Simulation summary

Mg3In2S6 [R3], (10-10) surface by r²SCAN+rVV10 → E_surf 0.68 J/m2
CaTa2Al4 [I4/mmm, No. 139], (101) surface plane by DFT (r2SCAN) → E_surf 1.69 J/m2
VFe3Si2 [C2/m, No. 12], (010) surface plane by DFT (r2SCAN) → E_surf 2.28 J/m2
Ta4MoMn [P4/mmm, No. 123], (110) surface plane, without spin polarization by DFT (r2SCAN) → E_surf 2.84 J/m2
Sr2HfO4 [P42/ncm], (110) surface by DFT (r2SCAN) → E_surf 1.13 J/m2
monoclinic hafnium oxide, (11-1) surface plane by DFT (r2SCAN) → E_surf 1.26 J/m2
Sr3Ga3TaSi2O14 [P321], (10-10) surface by DFT (r2SCAN) → E_surf 1.13 J/m2
CdTe (cadmium telluride) [P63mc, No. 186], (11-21) surface plane by DFT (r2SCAN) → E_surf 0.31 J/m2
Ag2SO3 (silver sulfite) [P21/c, No. 14], (11-2) surface plane by r²SCAN+rVV10 → E_surf 0.52 J/m2
KInTe2 [I4/mcm, No. 140], (110) surface plane by DFT (r2SCAN) (remark: may be polar) → E_surf 0.64 J/m2
Nd2Pt8Si [Amm2, No. 38], (031) surface plane by DFT (r2SCAN) → E_surf 1.72 J/m2
YAgS2 [R3m, No. 160], (11-20) surface plane by r²SCAN+rVV10 → E_surf 0.73 J/m2
Pd4Cu3Al2 [P-3m1, No. 164], (11-20) surface plane by DFT (r2SCAN) → E_surf 1.62 J/m2
SrPd2Ga2 [P4/nmm, No. 129], (104) surface plane by DFT (r2SCAN) → E_surf 1.01 J/m2
Zr3SiO8 [I-42m], (103) surface by DFT (r2SCAN) → E_surf 1.52 J/m2
MgAlSi [Pnma, No. 62], (001) surface plane by DFT (r2SCAN) → E_surf 0.72 J/m2
Ag2Ga2SeS3 [C2], (110) surface by r²SCAN+rVV10 → E_surf 0.57 J/m2
B2 calcium oxide, (211) surface plane by DFT (r2SCAN) (remark: perhaps lowered by a distortion) → E_surf 0.57 J/m2 [measured: CaO (Fm-3m): mean surface energy = 1.31 J/m² (296 K, total surface energy, heat of solution)]
WMo3 [Ibam, No. 72], (001) surface plane by DFT (r2SCAN) → E_surf 2.29 J/m2
SrLaZnRuO6 [P21, No. 4], (010) surface plane by DFT (r2SCAN) (remark: may be polar) → E_surf 1.29 J/m2
MgP2 [I4122, No. 98], (110) surface plane by DFT (r2SCAN) → E_surf 1.00 J/m2
ZnInAlS4 [I-4, No. 82], (121) surface plane by DFT (r2SCAN) (remark: may be polar) → E_surf 0.65 J/m2
Ti4CuN2 [Cmcm, No. 63], (001) surface plane by DFT (r2SCAN) → E_surf 2.44 J/m2
Hf2Sn [Pnma], (013) surface by DFT (r2SCAN) → E_surf 1.58 J/m2